Computed values

Within HSE06 hybrid DFT, a neutral Ti vacancy in Ti2SiN [P63/mmc] (32-atom cell) is found to have a DOS within ~0.4 eV of E_F of 0.329 states/eV per atom.
Cd(Cr) in C15 TiCr2 (1 out of 16) was studied in DFT (PBEsol), where its DOS within ~0.4 eV of E_F equals 0.867 states/eV per atom.
Sc(Ti) in HfTiMoSi6 [P2] (1 out of 4) was studied in HSE06 hybrid DFT, where its DOS within ~0.4 eV of E_F equals 0.226 states/eV per atom.
Within r2SCAN meta-GGA, Nb4Mo5 [P-3m1] is found to have a DOS within ~0.4 eV of E_F of 0.545 states/eV per atom.
Al(Fe) (q = 0) in FeAl5 [I4/mcm] (cell size N_atoms = 24) was studied in TM, where its DOS within ~0.4 eV of E_F equals 0.417 states/eV per atom.
MgNi2Pd2Ag4 [Immm] was studied in r2SCAN meta-GGA (remark: doubtful: a missing or small moment may come from starting with too little spin, or none), where its DOS within ~0.4 eV of E_F equals 0.868 states/eV per atom.
Pb substituting for Mg in Mg2TiSn [P4/mmm] (1 in 16) was studied in r2SCAN+rVV10, where its DOS within ~0.4 eV of E_F equals 0.616 states/eV per atom.
Sb(Ge) in GaGe2Bi [I-42d] (1 out of 16) was studied in r2SCAN+SOC, where its DOS within ~0.4 eV of E_F equals 0.196 states/eV per atom.
La2Cu3Si [P6_3/mmc] was studied in SOGGA, where its DOS within ~0.4 eV of E_F equals 0.459 states/eV per atom.
Within HSE06+D3(BJ), Ti(V) in V2NbMoS8 [Imm2] (1 out of 4) (remark: doubtful: the cells may be in different spin or electronic states, so their differences needn't come from the stated change) is found to have a DOS within ~0.4 eV of E_F of 0.169 states/eV per atom and a spin polarisation of the electronic states near the Fermi level of 27.84 %.
Within rVV10, Bi(Hf) (13-fold site) in Hf3Te2 [I4/mmm] (1 out of 15) is found to have a DOS within ~0.4 eV of E_F of 0.576 states/eV per atom.
Within HSE06 hybrid DFT, Mn6IrCo [P-6m2] is found to have a DOS within ~0.4 eV of E_F of 0.742 states/eV per atom.
Within HSE06 hybrid DFT, MgYRh2Sn2 [C2/m] is found to have a DOS within ~0.4 eV of E_F of 0.384 states/eV per atom.
Ni5SnGe [P4/mmm] was studied in r2SCAN meta-GGA (remark: doubtful: the average over energy may be far from the value at the Fermi level itself, and can even change the other way), where its DOS within ~0.4 eV of E_F equals 0.441 states/eV per atom.
Within r2SCAN+rVV10, rock-salt InAs [Fm-3m] (remark: doubtful) is found to have a DOS within ~0.4 eV of E_F of 0.522 states/eV per atom.
Within DFT-LDA, scandium monogermanide [Pnma] is found to have a DOS within ~0.4 eV of E_F of 0.521 states/eV per atom.
Se(Sn) (q = 0) (site 2 of 2) in Ta2Sn3Se10 [P-1] (cell size N_atoms = 30) was studied in rVV10, where its DOS within ~0.4 eV of E_F equals 0.306 states/eV per atom.
Within optPBE-vdW, Ca8Pt5Au [I-4] is found to have a DOS within ~0.4 eV of E_F of 0.395 states/eV per atom.
Cr(Mo) (site 1 of 2) in ZrV3Mo2N6 [P3m1] (Cr doping level: 16.7%) was studied in DFT-LDA, where its DOS within ~0.4 eV of E_F equals 0.543 states/eV per atom.
Ir2Rh9Pt [P4/mmm] was studied in r2SCAN+SOC, where its DOS within ~0.4 eV of E_F equals 1.249 states/eV per atom.
Within HSE06 hybrid DFT, FePd4Co3Pt [Cm] is found to have a DOS within ~0.4 eV of E_F of 0.362 states/eV per atom, a spin polarisation of the electronic states near the Fermi level of -47.21 % and a largest atomic spin magnetic moment of 3.623 μ_B.
Hf2Ti4In3 [C2/m] was studied in MS1, where its DOS within ~0.4 eV of E_F equals 0.909 states/eV per atom.
MgLa2Cu3Zn4 [P-4m2] was studied in DFT (PBEsol), where its DOS within ~0.4 eV of E_F equals 0.694 states/eV per atom.
Pb substituting for In (site 2 of 4) in In4GaAlSb6 [Pmm2] (1 in 8) was studied in DFT-LDA, where its DOS within ~0.4 eV of E_F equals 0.455 states/eV per atom.
Al substituting for Mg in MgNiP [P4/nmm] (1 in 16) was studied in r2SCAN meta-GGA, where its DOS within ~0.4 eV of E_F equals 0.506 states/eV per atom.
Within r2SCAN meta-GGA, C(i) (q = 0) in ZrNb2N3 [R32] (cell size N_atoms = 48) is found to have a DOS within ~0.4 eV of E_F of 0.318 states/eV per atom.
Within optB86b-vdW, Ca2IrNi4Sb3 [C222] is found to have a DOS within ~0.4 eV of E_F of 0.848 states/eV per atom.
Al(Nb) in L10 NbIr (Al doping level: 12.5%) was studied in HSE06 hybrid DFT, where its DOS within ~0.4 eV of E_F equals 0.375 states/eV per atom.
Within rMS-RPBEl, In(Pd) (q = 0) (site 1 of 3) in Mg4Pd3In [P4/mmm] (cell size N_atoms = 32) is found to have a DOS within ~0.4 eV of E_F of 0.319 states/eV per atom.
V(Si) (q = 0) (site 1 of 3) in Hf3Co2Ni4Si6 [C2/m] (cell size N_atoms = 45) was studied in r2SCAN+rVV10, where its DOS within ~0.4 eV of E_F equals 0.443 states/eV per atom, its spin polarisation of the electronic states near the Fermi level equals -3.56 %, its total spin magnetic moment of the cell equals 8.81 μ_B and its largest atomic spin magnetic moment equals 1.071 μ_B.
Pt(Ni) in Cr3Ni [Pm-3n] (1 out of 8) was studied in HSE06 hybrid DFT (remark: doubtful: the cells may differ in a second way, such as a distortion that only some of them made, so their differences needn't come from the stated change), where its DOS within ~0.4 eV of E_F equals 0.853 states/eV per atom.
Zn(Cu) in RuCu2Al6 [P-3m1] (1 out of 8) was studied in r2SCAN meta-GGA, where its DOS within ~0.4 eV of E_F equals 0.351 states/eV per atom.